Task: estimate the PBEsol result for CaI<sub>4</sub>Na<sub>2</sub> (C2/m) (remark: without LO-TO splitting).
Answer: highest optical phonon frequency at Γ 196 cm^-1

Q: What does SevenNet-0 (machine-learned potential) give for Co<sub>2</sub>Fe<sub>9</sub>Mn (P4/mmm) (remark: without LO-TO splitting)?
A: The highest optical phonon frequency at Γ is 291 cm^-1.

Q: What does PBEsol give for GeIr<sub>3</sub> (Fm-3m) (remark: without LO-TO splitting)?
A: The highest optical phonon frequency at Γ is 150 cm^-1.

Task: estimate the PET-MAD-S 1.6 (machine-learned potential) result for Cs<sub>2</sub>F<sub>5</sub>Pt (P4/mmm) (remark: without LO-TO splitting).
Answer: highest optical phonon frequency at Γ 532 cm^-1

Task: estimate the SevenNet-0 (machine-learned potential) result for Ag<sub>3</sub>In<sub>2</sub> (Fddd) (remark: without LO-TO splitting).
Answer: highest optical phonon frequency at Γ 153 cm^-1

Task: estimate the PET-OMat-S (machine-learned potential) result for Fe4Co2PdNi3 (Amm2) (remark: without LO-TO splitting).
Answer: highest optical phonon frequency at Γ 274 cm^-1

Q: What does PBEsol give for BaIrP<sub>2</sub>Rh (I-4m2) (remark: without LO-TO splitting)?
A: The highest optical phonon frequency at Γ is 417 cm^-1.

Task: estimate the HSE06 result for ScTa2In4 (I4/mmm) (remark: without LO-TO splitting).
Answer: highest optical phonon frequency at Γ 208 cm^-1